DFT results

Q: What does DFT (r2SCAN) give for ScAlGa (I4/mmm)?
A: The c-axis resistivity–mean free path product is 15.17 10⁻¹⁶ Ω m².

Q: What does RPA@r2SCAN give for Y2CuGa (Fm-3m)?
A: The E_f is -0.49 eV/atom.